DFT results

Compound; Space group; System; Method; Calculated band gap [eV]; experimental value
Ga2Al3P3As2; Imm2; using the Ga2Al3P3Sb2 cell parameters; GGA-PBEsol; 1.22; -
Cs2SrCaI2Br4; I4/mmm; -; HSE; 5.11; -
IrPdO4; Cmmm; -; HSE; 0.00; -
LiSrP; P-6m2; under biaxial strain of -2.4% in the (11-20) plane; HSE; 1.41; -
gamma-InSe; R3m; sheared by +4.5% between the [1-100] and [0001] axes; DD-RSH-CAM; 1.46; unstrained InSe (γ, R3m): band gap = 1.25 eV (single crystal, 298 K, PL peak energy, exfoliated multilayer flake about 20 nm thick, photoluminescence)
F; P6_3/m; at 2 GPa; DFT-LDA; 2.22; -
MgHfN2; R-3m; -; HSE; 2.24; -
Sr2Ca2Mg2AsP3; Cm; sheared by +0.75% between the [001] and [010] axes; r²SCAN; 1.42; -
TiRh3; R-3m; -; optB88-vdW; 0.00; TiRh3 (Pm-3m): band gap = 0 eV (a metal, no gap)
RbNaMgO2; C2/c; at 20 GPa; GGA-PBEsol; 3.96; -
Ti6Zn2AlIn3; I4mm; -; HSE; 0.00; -
ZrNb2Si2C5; R3m; -; HISS; 0.00; -
Ba6MgZnO8; R32; -; HSE12s; 3.62; -
In4TeSe2S; Cm; -; HSE06+D3(BJ); 1.12; -
Tl4H2SeSBr2; Pm; -; evGW0@PBEsol; 2.70; -
Ti2NbZn; I4/mmm; -; vdW-DF2; 0.00; -
ScSiSe3; R-3; -; GW (G0W0 from HSE06); 2.62; -
Rb2Li2SeTe; P4mm; -; HSE; 3.07; -
Rb3KI4; Cmmm; under biaxial strain of -3% in the (001) plane; SCAN+rVV10; 4.43; -
CdZn3Se3Te; R3m; -; PBEsol+U; 1.07; -
CsSnBr3; I4/mcm; using the CsPbBr3 cell parameters; GGA-PBEsol; 0.53; -
Al2PSb; R3m; -; HSE; 1.07; -
Ta2O5; Cmmm; at 4.5 GPa; r²SCAN; 2.68; Ta2O5 (phase not stated): band gap = 4.0 eV (n-type)
AuPt3; Pmmm; using the RhPt3 cell parameters; rMS-RPBEl; 0.00; -